DFT results

Compound & Theory & Remark & Negative base-10 logarithm of the acid dissociation constant at 25 °C \\
\hline
the aqueous equilibrium [HfCl3(OH)(H2O)2] ⇌ [HfCl3(OH)2(H2O)]⁻ + H⁺ & ωB97M-V/C-PCM//B3LYP-D4 with no outer waters and a literature proton hydration energy & the same calculation in ωB97M-V/SMD missed its lab check & -2.6 \\
reaction [Ir(OH)$_{5}$(H$_{2}$O)]⁻(aq) ⇌ [Ir(OH)$_{6}$]²⁻(aq) + H⁺(aq) & r²SCAN-D4/SMD//B3LYP-D4 with no outer waters and a literature proton hydration energy & the same calculation in ωB97M-V/SMD missed its lab check; the method's mean absolute error on like measurements is 4.0 log units & 11.7 \\